Calculated properties

PBE0@PBE predicts that ZnSnO2 [P4mm] has a calculated E_g (direct) of 3.075 eV.